Calculated properties

PET-OMAD-S (machine-learned potential) gives AgAu3Al4 in I4mm (remark: doubtful: the cell and its end members may not have kept one structure) a formation energy referenced to the P4/nmm phases of AuAl and AgAl of 3.471 meV atom⁻¹.